CHCHCHC* dissociation into CHCHCH* and C* on Rh(100); harmonic transition-state theory on r2SCAN+rVV10//rev-vdW-DF2 (remark: the same calculation in rev-vdW-DF2 missed its lab check on barriers); log₁₀ of the forward rate constant k<sub>f</sub> (s⁻¹) at 200 °C 6.3; log₁₀ of the forward rate constant k<sub>f</sub> (s⁻¹) at 300 °C 7.5; log₁₀ of the forward rate constant k<sub>f</sub> (s⁻¹) at 400 °C 8.3; log10(k<sub>rev</sub>/s⁻¹) at 300 °C, per site at unit coverages 0.7
Al8SbAs7 (F-43m), Zn on Al's site, an ordered alloy, on the 16e site with 3 As + 1 Sb neighbours at a mean 2.49 Å, with the pure elements as reservoirs; r2SCAN with HSE06 band edges (remark: not checked against measurements); defect formation energy with E<sub>F</sub> halfway between the VBM and CBM 0.89 eV; equilibrium charge state for a mid-gap Fermi level -1 e
amorphous In-Zn oxide (In:Zn = 1:1), In atom (bonded to 6 O at 2.12 to 2.27 Å), defect-free, quenched sample 6; r2SCAN with semicore states (remark: such values missed their lab check, which had only other elements; a learned potential made the glass); QCC C_Q for In-115 108 MHz
hydroxylated (0001) slab of wurtzite ZnO (bridging OH: 5.6 nm⁻²), B atom (in B2H6; bonded to 4 H) of reacted B2H6 (rearranged), areal coverage of 0.92 per square nanometer; HSE06 ΔSCF on r2SCAN+rVV10 geometries (remark: its lab check passed, but had no case like this; the slab has an unscreened polarization field; the slab's own field lowers the top's lines by roughly 0.2 eV against the substrate's; other products may be lower); BE(B 1s) relative to E<sub>vac</sub> of the surface prior to adsorption (single-line experimental calibration) 191.85 eV
amorphous Hf0.5Zr0.5O2 on amorphous SiO2, O atom (bonded to 3 Zr at 2.02 to 2.12 Å; 2.8 Å from the defect's centre; 5.6 Å into the amorphous Hf0.5Zr0.5O2 from the interface) at interstitial H (charge -1; 3.0 Å into the amorphous Hf0.5Zr0.5O2 from the interface) in a stack; r2SCAN ΔSCF on HSE06 geometries (remark: atoms' shifts narrowly missed their lab check; one small model of the interface); O 1s XPS peak shift toward higher binding energy from the average position inside the amorphous Hf<sub>0.5</sub>Zr<sub>0.5</sub>O<sub>2</sub> before the defect is introduced -0.56 eV
Ta-doped anatase TiO<sub>2</sub> (I41/amd) with 6.25% of the Ti sites substituted (1.8×10²¹ cm⁻³), periodic impurity array (q = 0), undoped r2SCAN latt. params., site sym. -42m; r2SCAN (remark: not checked against measurements); average bond length around Ta 1.967 Å; minimum nearest-neighbor bond length d<sub>min</sub> of Ta 1.946 Å; longest bond length around Ta 2.010 Å; displacement Δr of Ta relative to the host lattice site 0.00 Å; average first-shell distance around the replaced atom in the undoped lattice 1.951 Å
cubic niobium carbide (Fm-3m), interstitial F atom, ground-state site, F source gas: F<sub>2</sub>; PBEsol on rescaled r2SCAN geometries (remark: not checked against measurements; the defect's cell may have distorted, which slightly raises its energy); solution energy E<sub>sol</sub> excluding zero-point energy 1.61 eV; E<sub>sol</sub> incl. r2SCAN ZPE 1.62 eV
adlayer of Me-amd on Al/Cu-terminated θ-CuAl2(101), 1.41 nm² cell, Me-amd: N,N'-dimethylacetamidinate; r2SCAN+rVV10//rev-vdW-DF2 (remark: not checked against measurements; the surface itself rearranges; at best metastable in rev-vdW-DF2); average formation energy ΔE<sub>form</sub> per adsorbed species at 3.6 adsorbates/nm², with gaseous CH<sub>4</sub>, NH<sub>3</sub> and H<sub>2</sub> as references 3.71 eV
one C atom on suspended monolayer h-BN with a tetravacancy from removing one N and its three nearest neighbours, its 6 edge atoms each passivated by one H, at the point of landing; r2SCAN+rVV10 (remark: bonds of the sheet break open); total m<sub>spin</sub> 0.00 μ_B
α-In<sub>2</sub>Se<sub>3</sub>-type GaInS<sub>3</sub> QL, atomic order S-Ga-S-In-S (bottom first), reversed state with the fourfold cation uppermost, in-plane lattice held at the polar value, polar state having the fourfold cation beneath; r2SCAN (remark: not checked against measurements); valence-band maximum (VBM) vs. vacuum above the slab -5.970 eV; E<sub>CBM</sub> − E<sub>vac</sub> (top side) -3.946 eV
Bi substituting for Hf in amorphous Hf<sub>41</sub>Si<sub>11</sub>N<sub>48</sub>, arithmetic mean over sites; r2SCAN (remark: not checked against measurements; a learned potential made the glass; other atoms move most in some hops; sites were chosen for an easy hop of the host's atom); activation barrier for a jump into an adjacent vacant Hf site 0.80 eV
zinc-blende GaP (F-43m), As on Ga's site, in its lowest form at each charge; HSE06 (remark: not checked against measurements); (+1/0) level relative to the valence band maximum 1.15 eV; linear pressure coefficient of ε(+1/0) − E<sub>VBM</sub> 17 meV/GPa; pressure coefficient of the depth of the (+1/0) charge transition level below the conduction band edge -37 meV/GPa
GaF<sub>3</sub>(01-12) (5-fold-coordinated site), reaction Ga* + 3 F* + THF(g) → Ga vacancy + GaF3(THF)(g) at a top Ga atom (originally bonded to 5 F), surface unit cell of 2.01 nm²; r2SCAN+rVV10 (remark: not checked against measurements); total reaction energy per atom removed 3.23 eV
Li_i in amorphous TaB<sub>2</sub>, relaxed from the largest voids, site-averaged; r2SCAN (remark: this method missed its lab check; a learned potential made the glass; other atoms move most in some hops; the glass settled further at some sites; single hops understate the barrier to diffusion); lowest hopping barrier (single jump) 2.36 eV; insertion energy at the transition state of the easiest hop, with respect to bulk Li 2.21 eV
*Al(C<sub>2</sub>H<sub>5</sub>)<sub>3</sub> + *NiCl<sub>2</sub> → *Al(C<sub>2</sub>H<sub>5</sub>)<sub>3</sub>Cl + *NiCl on Al-terminated NiAl(100); harmonic transition-state theory on rev-vdW-DF2 (remark: this method missed its lab check on barriers; close to its periodic image, so may depend on the cell's size; the barrier may be far too high, as the path may not begin at the reactant's lowest pose; only an estimate, as no saddle converged); log10 k<sub>fwd</sub> (s⁻¹ per site, unit coverages) at 200 °C 7.7; log10 k<sub>fwd</sub> (s⁻¹ per site, unit coverages) at 300 °C 8.5; log10 k<sub>fwd</sub> (s⁻¹ per site, unit coverages) at 400 °C 9.1; log10(k<sub>rev</sub>/s⁻¹) at 300 °C, per site at unit coverages 8.0
(101)-oriented alpha-cristobalite SiO<sub>2</sub> with 4.9 Q3 Si-OH surface sites per nm², gain peak (mostly the O-H stretch of weakly hydrogen-bonded OH bonded to Si; the higher in wavenumber of 2 such) in the infrared difference spectrum (after less before, reacting groups only, field normal to the surface, 20 cm-1 line width) of the step Zn-O-H* + HfCl4 → Zn-O-HfCl3* + HCl (earlier: ZnMe2 binds at O-H and loses Me as CH4, then H2O replaces the grafted group's Me with OH, releasing CH4), 1.6 nm² supercell; r2SCAN+rVV10 (remark: such values missed their lab check in r2SCAN+rVV10; the product may have lower forms); harmonic vibrational frequency 3797 1/cm
CuCl<sub>2</sub>(001) facet, reaction Cu* + 2 Cl* + 2 H2O(g) → Cu vacancy + Cu(OH)2(g) + 2 HCl(g) at a top Cu atom (originally bonded to 4 Cl), surface unit cell of 1.67 nm²; r2SCAN+rVV10 (remark: this method missed its lab check on which materials etch; a lower magnetic state may exist; a structure isn't fully relaxed); total reaction energy per atom removed 5.12 eV
gaseous IrH(CH2CHCH2)(SiH3)(CO)3; ωB97X-D3(BJ); molecular dipole moment 2.14 D
Si-terminated C49-TiSi<sub>2</sub>(021) (axes a < c < b) under thermal ALD of TiSi<sub>2</sub> with Ti(C<sub>6</sub>H<sub>6</sub>)<sub>2</sub>, SiCl<sub>4</sub> and H<sub>2</sub> pulses in that sequence, doses: 10 Pa for 2 s then 100 Pa for 10 s then 100 Pa for 10 s, with 5 s purges; a mean-field microkinetic model on rev-vdW-DF2 (worse than guessing on published processes) (remark: this model missed its lab check; growth from the precursor alone may be false; the model has no sink for the precursor's carbon, so any that stays limits growth; no growth of TiSi2, with solid C favoured; that may be false, as this functional puts deposition too far uphill; the lack of growth may be false, as a ligand can't leave in the model); net growth per cycle (GPC) of Si at 100 °C 0.00 atoms/nm²; net growth per cycle (GPC) of Ti at 100 °C 0.00 atoms/nm²; net growth per cycle (GPC) of Si at 200 °C 0.00 atoms/nm²; net growth per cycle (GPC) of Ti at 200 °C 0.00 atoms/nm²; net growth per cycle (GPC) of Si at 300 °C 0.00 atoms/nm²; net growth per cycle (GPC) of Ti at 300 °C 0.00 atoms/nm²
elementary step CHC(CF<sub>3</sub>)O* + * → CC(CF<sub>3</sub>)O* + H* on Ir(100); RPBE//rev-vdW-DF2 (remark: not checked against measurements); reaction energy relative to isolated adsorbed species, without coadsorbate interactions 0.17 eV
the gas-phase oxidative addition TaHCp2 + Si2H6 → TaH(SiH3)2Cp2; PW6B95-D3(BJ)//ωB97X-D3(BJ) (remark: the same calculation in ωB97M-V missed its lab check on activation energies; spin-contaminated; strong spin-orbit coupling is left out); ΔH‡ (298 K, singlet path, vs. separated reactants) 9.8 kJ/mol
adsorbate-free Si(001)-(2×1) strained biaxially by +3.0% in the surface plane, neutral Sb atom on Si's site, surface cell area 2.51 nm²; RPBE//r2SCAN+rVV10 (remark: r2SCAN+rVV10 missed its lab check; a bare dimer is flat rather than buckled in some state; a structure isn't fully relaxed; on this stretched face a flat dimer may be lower; the reference has a trapped carrier, so it depends on that one's depth); E<sub>seg</sub>, 9th → 1st (outermost) layer (negative if favorable) -1.42 eV; segregation energy from the ninth to the third atomic layer (under a dimer row), negative if favourable -0.09 eV
an O vacancy with added N near the interface of amorphous ZrO2 on amorphous SiO2, 1.2 Å into the amorphous ZrO2 from interface 1; HSE06 (remark: one site in one model; the defect moves or rebonds away from this site); net spin polarization N↑ − N↓ in charge state +1 0.00 μ_B; nearest-neighbor distance of the N atom, to O, charge state +1 1.464 Å; partial charge of the nitrogen atom from intrinsic atomic orbitals, charge state +1 -0.61 e
the aqueous cleavage of the Si-O bond of Si(OH)2F-OH by water, 3 further explicit waters, in pure water, associative path; LC-ωPBE-D3(BJ)/SMD//B3LYP-D4 (remark: this method missed its lab check; in ωB97M-V/SMD it lies below a neighboring minimum, so is no barrier from that side); ΔG(TS3, H transfer) vs. separated reactants at 25 °C 40.4 kJ/mol
amorphous InGaZnO<sub>4</sub> with 6.9 OH/nm², band of the bend of OH bonded to Al, Ga and In (the higher in wavenumber of 2 such; one mode per cell) at the reacting site after the step O-H* + O-AlMe2* → (O)2AlMe* + CH4 (earlier: AlMe3 monomer binds at O-H and loses Me as CH4), 1.2 nm² supercell; r2SCAN+rVV10 (remark: such values missed their lab check in r2SCAN+rVV10; one small patch, and a learned potential made the glass; noisy force constants; the product may have lower forms); harmonic vibrational frequency 1161 1/cm; ω<sub>harm</sub> (D in place of H) 851 1/cm
tetragonal Al<sub>3</sub>Ru<sub>2</sub> (I4/mmm), vacancy-mediated Sb diffusion, starting from an Sb_Ru–V_Ru pair, whose minimum-energy arrangement puts Sb on the Al sublattice; optB86b-vdW on r2SCAN geometries (remark: not checked against measurements; the host rearranges differently round the pair and the lone vacancy); solute–vacancy binding enthalpy at 0 K (positive when the pair is bound) 0.84 eV
In-Ga-Zn oxide (amorphous, 1:2:1 metal atomic ratio), O atom (bonded to 1 In, 1 Ga and 1 Zn; 2.64 Å from the defect) at an O vacancy holding one H (charge +1; as H on metal; the missing O was bonded to 1 In and 2 Ga; nearest metals Ga at 1.9 Å, In at 2.1 Å, Ga at 2.4 Å, Zn at 2.8 Å and In at 3.6 Å); r2SCAN (remark: not checked against measurements; a learned potential made the glass; without the cell's charged background, about 0.2 eV higher per unit of positive charge; with the core hole its sign may differ); O 1s binding energy shift without final-state effects, relative to the O average in the defect-free film 0.30 eV; initial-state oxygen 1s core-electron binding energy minus that of the same atom without the defect 0.20 eV
hydroxylated (-111) surface of monoclinic ZrO<sub>2</sub> with 4.5 bridging OH groups per nm², N atom (in C10H31N5Ta; bonded to H, 2 C and Ta; donating an H bond to O) of reacted Ta(NMe2)5 (turned into C10H31N5Ta (with H from the slab, on O)), areal coverage of 0.75 per square nanometer; r2SCAN on r2SCAN+rVV10 geometries (remark: other products may be lower); atoms-in-molecules (AIM) charge on N in the ground state -1.23 e; Q<sub>Bader</sub> of N (final state, incl. core-hole charge) -1.23 e; number of electrons gained by the adsorbate on core-hole formation from Bader analysis, which overestimates the charge transfer 0.10
gaseous Al(O2CH)3, name: tris(formato)aluminium; binary-encounter-Bethe (BEB) theory on Hartree-Fock orbitals with an ωB97M-V threshold (remark: this method missed its lab check); peak electron-impact total ionization cross section (TICS) 14.6 Å²
decomposition of HCN* to CH* + N* over silicon-terminated NbSi<sub>2</sub>(10-12) with preadsorbed chlorine (3.9 atoms/nm²), 1.53 nm² surface supercell; rev-vdW-DF2 (remark: this method missed its lab check on clean surfaces' barriers; the barrier may be far too high, as the path may not begin at the reactant's lowest pose); activation energy from the adsorbed reactant 1.18 eV; activation barrier for the back reaction starting from separately adsorbed products 2.20 eV; ΔE<sub>TS</sub> relative to the clean surface (gas-phase reference for both) 0.30 eV
monoclinic hafnium oxide (P2<sub>1</sub>/c), defect pair of a Nb-for-Hf substitution and a F-for-O substitution, lowest-energy configuration for each charge state; HSE06 (remark: the pair may not be bound; not checked against measurements); min eig(P<sub>ij</sub>), elastic dipole tensor, q = +2, E<sub>F</sub> − E<sub>VBM</sub> = 0 (positive for expansion) -10.3 eV; intermediate principal value of the force dipole tensor (elastic dipole, positive for dilation of the crystal) in the +2 charge state, E<sub>F</sub> at the valence band top -0.5 eV; largest principal value of the elastic dipole tensor in charge state +2 with the Fermi level at the VBM (positive for lattice expansion) 1.8 eV
aqueous cleavage of the Si-O bond of Si(OH)2-O in the ring Si(OH)2O(SiH2O)3 (a cluster model of SiO2) by HF with HCl, with 3 extra water molecules treated explicitly, 1 mol L⁻¹ preassembled etchant, via an associative pathway; ωB97M-V/C-PCM//B3LYP-D4 (remark: this method missed its lab check); Gibbs free energy of the reactant complex relative to the separated reactants at 25 °C 24.1 kJ/mol; Gibbs energy change at 25 °C on going from the separated reactants to transition state 1 (Si-F formation accompanied by 3 H transfers) 58.0 kJ/mol; Gibbs energy change from the separated reactants to the first intermediate (adduct) at 25 °C 15.3 kJ/mol; Gibbs free energy change from the isolated reactants to the second transition state (hydrogen transfer) at 25 °C 55.6 kJ/mol; ΔG of the second intermediate vs. separated reactants (adduct, 25 °C) 40.0 kJ/mol; Gibbs free energy change for forming the third intermediate (adduct) from the isolated reactants at 25 °C 41.7 kJ/mol